DFT results

OH adsorbed on Ir(111) precovered with 1.9 hfac per nm², 1.61 nm² cell, hfac: hexafluoroacetylacetonate; rev-vdW-DF2 (remark: the layer rearranges into a higher form than its reference, and a lower one may exist); net adsorbate charge (Bader partitioning of the electron density): -0.37 e; adsorbate-induced work function change: 0.03 eV; largest harmonic frequency of the adsorbed species: 3522 cm-1